Compound, Space group, Case, lab value, Functional, Remark, Result
Mg3P2, C2/m, -0.8% equibiaxial strain in (001), unstrained Mg3P2 (Ia-3): band gap = 1.6 eV (approximate value), DFT-r2SCAN, -, calculated E_g (direct) 2.407 eV
InAl3N3As, Cm, -, -, WC, -, formation energy per atom -0.73 eV atom⁻¹
Mn4N, Pm-3m, -, "saturation moment per atom = 0.228 μB (ε, 77 K, magnetic measurement)", MS-PBEl, -, net spin moment 2.69 μB per atom
SrGeCl6, R-3m, -, -, DFT-PBEsol, -, formation energy per atom -1.44 eV atom⁻¹
LaZnGa2Al4, P4/mmm, -, -, DFT-PBEsol, -, "elastic constant C44 59.08 GPa; Hill-averaged Poisson ratio 0.246; speed of sound (longitudinal, polycrystalline) 5.352 km s⁻¹; transverse acoustic velocity v_T in polycrystalline form 3.106 km s⁻¹; θ_D from elastic constants 384.9 K"
ordered Hf0.5Zr0.5Se1.75Te0.25, Cm, under uniaxial strain of +1% in the [001] direction, -, r2SCAN+D3(BJ), -, atomic volume 26.3 Å³/atom
AuBe5-type UNi5, -, "(001) biaxial strain, ε_∥ = +3%, ε_⊥ = 0", -, r2SCAN+SOC, -, ΔE vs. the undeformed cell 29.49 meV atom⁻¹; ⟨σ_∥⟩ (tension positive) 11.70 GPa
Ti2FeN, P6_3/mmc, -, -, DFT-PBEsol, doubtful, formation energy per atom -1.01 eV atom⁻¹
CaSn2S3, P-3m1, at 1.5 GPa, -, DFT-HSE06, -, calculated E_g (direct) 0.825 eV; median energy of optical excitations 4.235 eV
Hf3Zr2N4, C2/m, -, -, MACE-MPA-0 (machine-learned potential), -, "Voigt–Reuss–Hill shear modulus 109.6 GPa; Young's modulus (Voigt–Reuss–Hill average) 280.0 GPa; Hill-averaged Poisson ratio 0.277; speed of sound (longitudinal, polycrystalline) 5.728 km s⁻¹; transverse acoustic velocity v_T in polycrystalline form 3.182 km s⁻¹; θ_D from elastic constants 446.6 K"
D022-TiNi3, -, -, -, PET-OMat-S (machine-learned potential), without LO-TO splitting, highest optical phonon frequency at Γ 252 cm-1
Zn2MnPN4, Amm2, -, -, DFT-HSE06, -, net spin moment 0.00 μB per atom
ZrSPo, Pnma, -, -, rVV10, -, formation energy per atom -1.13 eV atom⁻¹
FeCoSi, P3m1, -, -, WC, -, net spin moment 0.94 μB per atom
Mg3SSeTe, Imm2, -, -, BLYP+D3(BJ), -, bulk modulus B 49 GPa
HfCrIr6, P4/mmm, lattice parameters set to HfCrPt6 values, -, r2SCAN-L, -, net spin moment 0.12 μB per atom
HgWO4, I41/a, -, -, Hartree-Fock, -, calculated band gap 11.99 eV
C32H30O8S2, P-1, pressure: 0.5 GPa, -, HSE06+D3(BJ), -, calculated band gap 1.19 eV
ScCuOS, R-3m, -, -, DFT-r2SCAN, -, atomic volume 13.7 Å³/atom
ε-TeI4, -, -, TeI4 (phase not stated): density = 5.145 g/cm³ (single crystal), HSE06+D3, -, cell length a 17.35 angstrom; unit-cell parameter c 11.91 angstrom; calculated density 4.705 g cm⁻³; average nearest-neighbor distance 2.847 angstrom; shortest Te–neighbor distance in the first coordination shell 2.749 angstrom; distance from tellurium to the furthest atom in its first coordination sphere 2.758 angstrom
SnMn4Se2Te3, I-4m2, -, -, WC, -, "near-Fermi-level density of states (DOS, window half-width ≈ 0.2 eV) 0.260 states/eV per atom; spin polarisation near the Fermi level -47.60 %; largest single-site spin moment (m_max) 4.757 μ_B"
Hf4C3O, R-3m, -, -, vdW-DF-C09, -, "near-Fermi-level density of states (DOS, window half-width ≈ 0.2 eV) 0.283 states/eV per atom"
Sr2IrO4, I4/mmm, -, -, DFT (LDA), doubtful, formation energy per atom -2.34 eV atom⁻¹
ScSi2, Cmcm, [010]–[100] shear strain: +4.5%, -, HSEsol, -, "near-Fermi-level density of states (DOS, window half-width ≈ 0.2 eV) 0.291 states/eV per atom; ΔE vs. the undeformed cell 9.854 meV atom⁻¹; shear stress τ 4.252 GPa"